Computed values

- pair of neutral Ge and Sn atoms in vacuum, lowest potential curve found, separated-atom asymptote set to zero: scalar-relativistic Hartree-Fock (remark: not checked against measurements) interaction energy at a separation of 0.7 Å 770.5 eV, interaction energy at a separation of 0.8 Å 476.3 eV, interaction energy at a separation of 0.9 Å 291.6 eV, interaction energy at a separation of 1 Å 178.8 eV, interaction energy at a separation of 1.1 Å 111.6 eV, interaction energy at a separation of 1.2 Å 71.23 eV
- pair of neutral Tc and Pt atoms in vacuum, lowest potential curve found, separated-atom asymptote set to zero: scalar-relativistic CCSD(T) (remark: not checked against measurements; lacks spin-orbit coupling, which matters here) interaction energy at a separation of 1.2 Å 92.57 eV, interaction energy at a separation of 1.3 Å 56.00 eV, interaction energy at a separation of 1.4 Å 33.40 eV, interaction energy at a separation of 1.5 Å 19.46 eV, interaction energy at a separation of 1.6 Å 10.90 eV, interaction energy at a separation of 1.8 Å 2.007 eV
- pair of neutral He and Kr atoms in vacuum, lowest potential curve found, separated-atom asymptote set to zero: scalar-relativistic MP2 (remark: the same calculation in r2SCAN missed its lab check on noble gases' repulsion below 80 eV) interaction energy at a separation of 2.4 Å 0.207 eV, interaction energy at a separation of 2.6 Å 0.089 eV, interaction energy at a separation of 2.8 Å 0.035 eV, interaction energy at a separation of 3 Å 0.011 eV
- an isolated pair of neutral Sb and Hg atoms, lowest electronic state found, relative to the separate atoms: scalar-relativistic LDA (remark: not checked against measurements) interaction energy at a separation of 2.6 Å -0.264 eV, interaction energy at a separation of 2.8 Å -0.412 eV, interaction energy at a separation of 3 Å -0.414 eV
- pair of neutral W and Tl atoms in vacuum, lowest potential curve found, separated-atom asymptote set to zero: scalar-relativistic ωB97M-V (remark: not checked against measurements; lacks spin-orbit coupling, which matters here) interaction energy at a separation of 1.2 Å 140.8 eV, interaction energy at a separation of 1.3 Å 93.40 eV, interaction energy at a separation of 1.4 Å 62.53 eV, interaction energy at a separation of 1.5 Å 41.74 eV, interaction energy at a separation of 1.6 Å 27.73 eV, interaction energy at a separation of 1.8 Å 12.03 eV
- pair of neutral Ba and Ta atoms in vacuum, lowest potential curve found, separated-atom asymptote set to zero: scalar-relativistic r2SCAN (remark: not checked against measurements) interaction energy at a separation of 0.4 Å 8599.8 eV, interaction energy at a separation of 0.45 Å 5939.6 eV, interaction energy at a separation of 0.5 Å 4247.0 eV, interaction energy at a separation of 0.6 Å 2325.8 eV, interaction energy at a separation of 0.7 Å 1331.3 eV, interaction energy at a separation of 0.8 Å 790.1 eV
- pair of neutral Tl and Pb atoms in vacuum, lowest potential curve found, separated-atom asymptote set to zero: scalar-relativistic CCSD(T) (remark: not checked against measurements; lacks spin-orbit coupling, which matters here) interaction energy at a separation of 1.2 Å 181.0 eV, interaction energy at a separation of 1.3 Å 118.2 eV, interaction energy at a separation of 1.4 Å 76.78 eV, interaction energy at a separation of 1.5 Å 49.97 eV, interaction energy at a separation of 1.6 Å 32.47 eV, interaction energy at a separation of 1.8 Å 13.40 eV
- pair of neutral Mn and Cu atoms in vacuum, lowest potential curve found, separated-atom asymptote set to zero: scalar-relativistic MP2 (remark: not checked against measurements) interaction energy at a separation of 1.6 Å 4.810 eV, interaction energy at a separation of 1.8 Å 1.248 eV, interaction energy at a separation of 2 Å -0.361 eV, interaction energy at a separation of 2.2 Å -0.997 eV